PbSi3Ge2Sn2 in Fmm2 by PW91 (remark: doubtful: it includes the strain energy of another functional's geometry) → enthalpy of mixing ΔH_mix from the Pmm2 end members Si2GeSn and Pb2GeSn 53.99 meV per atom